At the r2SCAN ΔSCF on HSE06 geometries level, an O atom (bonded to 2 Si at 1.64 to 1.65 Å with an angle of 144°; 3.6 Å from the defect's centre; 2.4 Å into the amorphous SiO2 from the Si/SiO2 interface at the channel's lower face) at an O vacancy (charge 0; 0.2 Å into the Si from the Si/SiO2 interface at the channel's lower face) in a stack of HfO2/SiO2 on Si(001) (remark: atoms' shifts narrowly missed their lab check; one small model of the interface) shows an O 1s binding energy shift with respect to the average peak position within the amorphous SiO$_{2}$ on top of the channel without the defect of 0.10 eV.

At the rev-vdW-DF2 level, CH$_{3}$NHCCH on Al/Cu-terminated θ-CuAl$_{2}$(101) shows a ΔE$_{ZPE}$,ads of 0.09 eV, a net Bader charge of the adsorbate of -1.31 e, a work-function difference between the surface with and without the adsorbate, one adsorbate per 1.41 nm² of -0.49 eV and a highest-frequency harmonic mode of the adsorbate of 3441 cm⁻¹.

At the r2SCAN+rVV10//rev-vdW-DF2 level, the dissociation of adsorbed CH$_{2}$CHCCH into adsorbed CHCHCCH and H on Rh(100) (remark: the same calculation in rev-vdW-DF2 missed its lab check) shows an E$_{a}$ from the adsorbed reactant of 0.34 eV and an apparent activation energy relative to the gas-phase reactant of -4.29 eV.

At the LAK on r2SCAN geometries level, an O atom (bonded to 2 In, 1 Ga and 1 Zn; to 3 In and 1 Zn without the defect; 3.38 Å from the defect) at interstitial H (charge +1; as a hydroxyl; nearest metals Ga at 2.5 Å, In at 2.6 Å, Ga at 2.6 Å, In at 2.7 Å and In at 2.8 Å) in amorphous In-Ga-Zn oxide (In:Ga:Zn = 3:2:1) (remark: such values missed their lab check; a learned potential made the glass) shows a C_Q (e²qQ/h) of ¹⁷O of 1.52 MHz.

At the PBEsol (partly with r2SCAN force constants) + T-matrix and Boltzmann transport level, tantalum on the indium site in wurtzite InN (defect charge +2, conc. 1E20 cm-3, w/o free-carrier scattering, directional avg.) (remark: the same calculation in r2SCAN missed its lab check on dopants that give free carriers; the defect's scattering is probably a little low; from a small supercell, whose images affect the defect strongly; the host's gap nearly or wholly closes in this functional) shows a decrease in the lattice contribution to the thermal conductivity at 300 K of 40 % and a 300 K thermal resistivity rise due to defects of 5.9 m K/kW.

According to optB88-vdW//rev-vdW-DF2, CH$_{3}$CH$_{2}$OH(a) → CH$_{3}$CHOH(a) + H(a) on the Ru(0001) surface with a preadsorbed chlorine density of 5.9 atoms/nm² (simulation cell of 1.02 nm² in the surface plane) (remark: not checked against measurements) has a Δ$_{r}$E for separately adsorbed species of 0.40 eV.

According to harmonic transition-state theory on r2SCAN+rVV10//rev-vdW-DF2, Ni(CH$_{2}$CHCH$_{2}$)* + O* -> Ni(CH$_{2}$CHCH)* + OH* on Ni (111) (remark: the same calculation in rev-vdW-DF2 missed its lab check on barriers) has a log10 of the forward rate constant in s⁻¹ at 200 °C, per site at unit coverages of 2.9, a log10 of the forward rate constant in s⁻¹ at 300 °C, per site at unit coverages of 4.5, a log10 of the forward rate constant in s⁻¹ at 400 °C, per site at unit coverages of 5.6 and a 300 °C reverse rate constant per site at unit coverages, log10(k/s⁻¹) of 3.4.

According to DFT (r2SCAN), HfO$_{2}$:(Ca,W) in the polar Pca2₁ phase, on 6.25% and 6.25% of cation sites respectively (stress-free boundary conditions, one quasirandom Hf$_{28}$Ca$_{2}$W$_{2}$O$_{64}$ simulation cell, whole-cell polarization switching that swaps polar and spacer layers) (remark: not checked against measurements) has an energy difference between the reversed and initial states at fixed dopant positions of -4.1 meV per formula unit and a spontaneous polarization P$_{s}$ (half the switched charge along c) of 51.3 μC/cm2.

At the ωB97M-V//r2SCAN+rVV10 level, the reaction GaH(g) → GaH* (adsorption of a growth species) on clean AlN(000$\bar{1}$) surface with aluminum adatoms in a (2×2) arrangement (1.00 nm² slab cell) (remark: not checked against measurements; a bond of the slab itself opens) shows a reaction energy for adsorption (negative if exothermic) of -2.22 eV.

At the r2SCAN+rVV10 level, the reaction Zn-O + H2 → Zn-H + H-O of one molecule with one Zn-O bond in InGaZnO$_{4}$ in non-crystalline form (product, at a typical 1.99 Å Zn–O bond, attacked Zn bonded to 4 O, leaving O to 3 Zn and 1 In at 107°, 108° and 126° to the bond) (remark: a learned potential made the glass; other bonds change too; reducing the cations instead may be far more favourable) shows a distance between the attacked Zn and the leaving O of 2.70 Å, a Zn–H attack distance (target atom to the attacking atom of the molecule) of 1.72 Å, a distance of the transferred hydrogen from the incoming molecule's attacking hydrogen of 1.36 Å and a r(leaving O···transferred H) of 1.00 Å.

At the DFT (r2SCAN) level, a Ga atom (bonded to 4 O; 3.78 Å from the defect) at interstitial H (charge +1; as a hydroxyl; nearest metals Ga at 2.4 Å, Ga at 2.4 Å, Zn at 2.6 Å, Zn at 2.7 Å and In at 2.8 Å) in amorphous phase of In-Ga-Zn-O with 1:2:1 cation stoichiometry (remark: such values missed their lab check; a learned potential made the glass) shows a gallium-71 quadrupolar coupling C_Q of 12.0 MHz and a η (EFG) of 0.84.

At the RPBE on r2SCAN geometries level, one impact of a neutral 25 eV Ar atom on Si(111), with one H on each top Si atom, after 7.8 exchanges per nm² of H for F (incident along the normal, aimed at a point 0.1 Å from the highest Si atom, on a line that passes 0.10 Å from F 1.6 Å above the top and 0.10 Å from Si at the top, slab at 0 K) (remark: not checked against measurements; one trajectory, not a mean) shows an energy of the relaxed post-impact slab and all outgoing species at rest, relative to the initial slab plus the isolated projectile of 7.27 eV.

According to DFT (LDA), MgCl$_{2}$ on PtSe$_{2}$ (antiparallel heterobilayer, AbC AcB → AbC BaC sliding) (atomic planes listed from the bottom, A/B/C for anions, layers strained to share one in-plane unit cell) (remark: not checked against measurements) has a lattice constant of 3.636 Å, a change in the electrostatic potential step (top vacuum minus bottom vacuum) of -53.2 mV, a 2D ferroelectric polarization (half the magnitude of the out-of-plane dipole change per area on switching) of 0.235 pC/m, a barrier height for sliding out of AbC BaC stacking of 12.50 meV per unit cell, an area-normalised sliding barrier from the AbC BaC stacking of 1.091 meV/Å^2 and a barrier height for sliding out of AbC AcB stacking of 10.58 meV per unit cell.

At the DFT (PBEsol) level, wurtzite GaN with In on 16.7% of the cation sites ((0001) film at -1% biaxial strain, one quasi-random Ga40In8N48 cell, uniform polarization reversal through the layered hexagonal structure) (remark: not checked against measurements) shows an energy barrier to polarisation reversal, ΔE$_{b}$ of 572.4 meV per formula unit, an energy difference between the reversed and initial states at fixed dopant positions of 0.1 meV per formula unit and a spontaneous polarization P$_{s}$ (half the switched charge along c) of 132.7 μC/cm2.

At the one-shot HSE06 on r2SCAN+rVV10 orbitals and geometries level, an isolated slab with 6 metal-atom layers built from bulk P42/nmc ZrO$_{2}$ in the (101) orientation (Ta/N codoped, 1 Ta for Zr and 1 N for O per 45 Å² cell, first cation layer, clean, hkl relative to a 3.6 Å × 3.6 Å × 5.2 Å cell) (remark: the same calculation in r2SCAN+rVV10 missed its lab check) shows an E$_{seg}$, energy with the dopant at the segregated site minus that with it at the film center of -0.303 eV per Ta.

According to LAK on r2SCAN geometries, an In atom (bonded to 5 O; to 6 O without the defect; 2.81 Å from the defect) at an O vacancy holding two H (charge +2; as one H on metal and a hydroxyl; the missing O was bonded to 3 In and 1 Ga; nearest metals Ga at 1.8 Å, In at 2.2 Å, In at 2.5 Å, In at 2.8 Å and In at 3.6 Å) in amorphous phase of In-Ga-Zn-O with 10:1:1 cation stoichiometry (remark: such values missed their lab check, which had only other elements; a learned potential made the glass; includes a lasting rearrangement of the glass) has a ¹¹⁵In nuclear quadrupole coupling constant (C_Q) of 261 MHz.